Calculations on YZrP2 in R-3m with HSE06 yield a formation energy per atom of -1.70 eV/atom.
With MS-B86bl, we obtain for HfNbCr4 in F-43m a formation energy per atom of 0.03 eV/atom.
With PBEsol, we obtain for Sn3PbGe4Si4 in P1 a formation energy per atom of 0.12 eV/atom.
With BEEF-vdW, we obtain for Zn3Ag3Al2 in P-62m (remark: doubtful: it includes the strain energy of another functional's geometry) a formation energy per atom of 0.08 eV/atom.